{"formula": "ordered Mg₀.₅Cd₀.₅I₀.₅Cl₁.₅", "case": "2D slab", "xc": "LDA", "remark": "doubtful: it includes the strain energy of another functional's geometry", "enthalpy of mixing from the two-dimensional end members MgCdCl₄ and MgCdI₄ of the same structure type [meV/atom]": 1.556}